DFT results

[r²SCAN] Rh (Fm-3m), under a constant hydrostatic pressure of 8 GPa, in tension along [111], other stresses relaxed, stress and strain counted from the hydrostatic state (remark: run without spin, though a magnetic state lies lower at the highest stress; past the first instability in r2SCAN): σ_true (tension, ε = 10%) = 36.6 GPa, σ_true (tension, ε = 12.5%) = 40.8 GPa, σ_true (tension, ε = 15%) = 43.7 GPa, σ_true (tension, ε = 17.5%) = 45.5 GPa, σ_true (tension, ε = 20%) = 46.5 GPa, σ_true (tension, ε = 22.5%) = 46.8 GPa